Computed values

Q: What does HSE06 give for MgBeSnPbAs4 [I-4]?
A: The volume is 25.3 Å³ per atom.

Q: What does HSE06 give for CsKAgSb [P2_1/m]?
A: The computed widest gap near the Fermi level is 1.548 eV and the computed gap between filled and empty levels is 1.548 eV.

Q: What does LDA give for a (10-10) film of GaF3 (about 7 Å thick, with Br for the outermost F)?
A: The computed band gap is 3.31 eV.

Task: estimate the r²SCAN result for a neutral Mo-on-Ag antisite (site 2 of 2) in Mo12PtAg2Al [P2/m] (32-atom cell).
Answer: density of states within about 0.4 eV of the Fermi level 0.748 states/eV per atom

Task: estimate the r²SCAN+D3(BJ) result for Hf2ZrNbS8 [P3m1].
Answer: density of states within about 0.4 eV of the Fermi level 0.216 states/eV per atom

Task: estimate the PBEsol result for Al_Ga in D019 PuGa3 (1 in 18) (remark: not the ground state).
Answer: density of states within about 0.4 eV of the Fermi level 1.789 states/eV per atom, spin polarisation near the Fermi level 75.55 %, net spin moment of the cell 32.03 μB and largest spin moment on one atom 4.822 μB

Task: estimate the r²SCAN+D3(BJ) result for CaPd4P2 [P4_2/mnm].
Answer: density of states within about 0.4 eV of the Fermi level 0.486 states/eV per atom

Task: estimate the PBEsol result for the (10-10) surface plane of D019 Ni3Al (8.7 Å film).
Answer: surface energy 2.23 J/m²

Task: estimate the HSE06 result for the (110) surface plane of ordered Mg0.8Zn0.2Rh [P4/mmm] (4.3 Å film).
Answer: density of states within about 0.2 eV of the Fermi level 0.623 states/eV per atom

Q: What does r²SCAN give for V_Au^{0} in MnRh4AuGa2 [P4/mmm] (32-atom cell)?
A: The density of states within about 0.4 eV of the Fermi level is 0.778 states/eV per atom, the spin polarisation near the Fermi level is 25.72 %, the net spin moment of the cell is 13.1 μB and the largest spin moment on one atom is 3.473 μB.

Task: estimate the PBEsol result for HfRuSi [Pnma].
Answer: bulk modulus 206 GPa

Q: What does PBEsol give for RhAg3Zn4 [P4/mmm]?
A: The formation energy is -0.16 eV per atom.

Q: What does MEAM (force field) give for Co4Ni3 [P63/m]?
A: The lowest optical phonon at the zone centre (negative if imaginary) is 157.6 cm⁻¹.

Task: estimate the HSE06 result for Ru substituting for Cu in chalcopyrite CuBSe2 [I-42d] (1 in 8) (remark: doubtful).
Answer: computed widest gap near the Fermi level 0.303 eV, net spin moment of the cell 1 μB and largest spin moment on one atom 0.692 μB

Task: estimate the GAM result for As substituting for Se (site 1 of 2) in Ag2Ga2Se3Po [C2] (1 in 12) (remark: doubtful).
Answer: net spin moment of the cell 0.228 μB and largest spin moment on one atom 0.051 μB

Q: What does r²SCAN+rVV10 give for W_Bi in Cu2InBi2Se2O4 [I4/mmm] (1 in 8)?
A: The density of states within about 0.4 eV of the Fermi level is 0.166 states/eV per atom.